First-principles data

## BiBrCa4Te2 (space group I4/mmm)
GAM results
calculated lowest direct band-gap energy E_dir: 1.210 eV

## AlInN2 (space group P-4m2)
r²SCAN+D4 results
atomic volume: 13 Å3/atom

## CaF6HgMg (space group Imm2)
PBEsol+D3(BJ) results
calculated energy gap: 3.0 eV

## CrMo4 (space group R-3m)
HISS results
mean density of states in a window of roughly ±0.2 eV centred on EF: 0.416 states/eV per atom